rhombohedral TlIO₃ (space group R3m) by r²SCAN → centre of the most intense infrared absorption band 703 cm-1, intensity of the strongest IR band 1974 km/mol, total infrared intensity 2894 km/mol, highest polar LO phonon frequency 787 cm-1
Mg2NiO3 (space group P-3m1) by r2SCAN+U and HSE06 → centre of the most intense infrared absorption band 403 cm-1, intensity of the strongest IR band 2290 km/mol, total infrared intensity 3504 km/mol, highest polar LO phonon frequency 701 cm-1
orthorhombic LaMg₂VN₄ (space group Pmn2₁) by r²SCAN → centre of the most intense infrared absorption band 683 cm-1, intensity of the strongest IR band 2787 km/mol, total infrared intensity 10461 km/mol, highest polar LO phonon frequency 849 cm-1
YAgTeSe (space group P21) by r2SCAN+rVV10 and r2SCAN → centre of the most intense infrared absorption band 147 cm-1, intensity of the strongest IR band 230 km/mol, total infrared intensity 1120 km/mol, highest polar LO phonon frequency 218 cm-1
triclinic MoO₃ (space group P1̄) by r²SCAN → centre of the most intense infrared absorption band 583 cm-1, intensity of the strongest IR band 2161 km/mol, total infrared intensity 8271 km/mol, highest polar LO phonon frequency 1012 cm-1
tetragonal SrCa₂SbN (space group P4/mmm) by r²SCAN → centre of the most intense infrared absorption band 277 cm-1, intensity of the strongest IR band 2761 km/mol, total infrared intensity 4986 km/mol, highest polar LO phonon frequency 418 cm-1
monoclinic Mg₅MnSe₆ (space group C2/m) by r2SCAN and PBEsol+U → centre of the most intense infrared absorption band 183 cm-1, intensity of the strongest IR band 1187 km/mol, total infrared intensity 5356 km/mol, highest polar LO phonon frequency 320 cm-1
V5W3O20 (space group P1) by r2SCAN+U and HSE06 → centre of the most intense infrared absorption band 596 cm-1, intensity of the strongest IR band 4773 km/mol, total infrared intensity 36953 km/mol, highest polar LO phonon frequency 1062 cm-1